Calculated properties

We ran r2SCAN with the coupling to phonons on C₂NNbTi₂ (Immm) (spin-orbit: if heavy) and found that its Sommerfeld coefficient γ (r2SCAN, SOC-corrected where applicable) is 6.13 mJ/(mol K²).
We ran r2SCAN+DMFT at 600 K with a fixed double counting, paramagnetic, with an assumed rate for phonons on Y2MnCo3 (R-3m) (double counting: fixed, bands: r2scan, kelvin: 600) and found that its electrical resistivity at 600 K from dynamical mean-field theory is 124 μΩ cm and its DMFT thermopower in the paramagnetic state at 600 K is 0.0 μV/K.
When the (111) surface of gallium tantalate (Pnc2) is calculated with r²SCAN, the surface energy per unit area is 1.36 J/m².
When Y16O21N2 (P1) is calculated with HSE06, the E_f is -3.45 eV atom⁻¹.